Au$_{2}$SrBa$_{2}$ (P4/mbm) was studied in r²SCAN, where its resistivity times mean free path along worst axis equals 33.9 ×10⁻¹⁶ Ω m². Within r²SCAN, NbV2 (Fd-3m) is found to have a colour CIELAB (L*) of 84, a colour CIELAB (a*) of -2, a colour CIELAB (b*) of 2 and a colour CIELAB (C*) of 3. AsTe$_{5}$ (Cmmm) was studied in r2SCAN+rVV10, where its field gradient Vzz (As) equals -6.23 ×10²¹ V/m², its field gradient's asymmetry (As) equals 0.17, its quadrupole coupling size (As) equals 46.8 MHz and its highest NQR line (As) equals 23.5 MHz. Within r2SCAN+rVV10, tetragonal AgCsCl$_{2}$ is found to have a mean Bader basin volume (Cs) of 37.8 Å³, a mean Bader basin volume (Ag) of 20.1 Å³ and a mean Bader basin volume (Cl) of 31.1 Å³. Within r²SCAN, Zr8Rh3Cu (P4/mmm) is found to have a formation energy of -0.47 eV/atom. ThAg$_{3}$I$_{8}$ (R-3m) was studied in HSE, where its computed band gap equals 0.00 eV. Within r2SCAN shifted to the HSE06 gap, ordered Rb$_{0.25}$Na$_{0.5}$Li$_{0.25}$H (Cmcm) is found to have a refractive index at long wavelengths of 1.66, an electronic permittivity of 2.74, a refractive index at 589 nm of 1.70, a birefringence at long wavelengths of 0.012, a birefringence at 589 nm of 0.013 and a Abbe number of 20. DyCoSn2 (P-1) was studied in r²SCAN, where its mean Bader charge (Dy) equals 1.56 e, its mean Bader charge (Co) equals -0.66 e and its mean Bader charge (Sn) equals -0.45 e. Within r2SCAN+U, Ni6OF11 (Pm) is found to have an energy above hull of 35 meV/atom and a density of 4.81 g/cm³. Within r2SCAN with spin–orbit coupling, FeMn$_{3}$V$_{4}$ (Pmmm) is found to have a magnetic anisotropy constant of 0.053 MJ/m³, a magnetic anisotropy energy of 0.0044 meV per magnetic atom and a spin magnetisation of 0.16 T. Within r2SCAN+U, V$_{2}$TaMnO$_{8}$ (Cmmm) is found to have a hole mass (along c) of 1.2 m_e, a hole mass (along b) of 1.2 m_e and a hole mass (along a) of 27 m_e. Within r²SCAN, RhPd$_{3}$Na$_{4}$O$_{8}$ (C2/m) is found to have a mean Bader charge (Na) of 0.87 e, a mean Bader charge (Pd) of 1.04 e, a mean Bader charge (Rh) of 1.59 e and a mean Bader charge (O) of -1.02 e.